SrCaS2 (space group R-3m), +1% biaxial strain in the (10-10) plane by AM05 → average volume per atom 25 A^3/atom
LiVSe3 (space group Cm) by DFT (r2SCAN) → average volume per atom 26 A^3/atom